Simulation summary

Formula  Space group  Functional  Remark  Result  experiment
Fe1 Ir1 Pd6  P4/mmm, tetragonal  DFT-r2SCAN  doubtful  mean density of states in a window of roughly ±0.2 eV centred on EF 1.029 states/eV per atom; degree of spin polarisation around EF -6.45 %; largest local magnetic moment (spin contribution) 3.523 μ_B  -
Gd1 H1 O1  R-3m, rhombohedral  DFT-r2SCAN  -  bulk elastic modulus 110 GPa  -
Bi1 Ti2 V1 Zr4  Amm2, orthorhombic  HSE12s  -  mean atomic volume 20.7 Å³/atom  -
Pb1 Sn1 Te2  P4/mmm, tetragonal  DFT-PBEsol  -  elastic constant C44 15.55 GPa; Voigt-Reuss-Hill Poisson ratio ν_VRH 0.242; longitudinal sound velocity vl (polycrystalline) 3.359 km s⁻¹; aggregate shear-wave velocity VS 1.959 km s⁻¹; θD^el 203.2 K  Pb0.50Sn0.50Te (alloy, NaCl structure, Fm-3m): Debye temperature = 181.7 K (from elastic constants, from room-temperature elastic constants)